DFT results

YFe2Si2 (I4/mmm), (100) surface, 7.8 Å thick by SevenNet-0 (machine-learned potential) → surface energy γ 1.81 J m-2